Simulation summary

cesium copper arsenide CsCuAs (space group C2/m) by r2SCAN => mean atomic volume 31.4 A^3/atom
Ag3Cu3Al (space group R3m) by SevenNet-l3i5 (machine-learned potential) => mean atomic volume 15.1 A^3/atom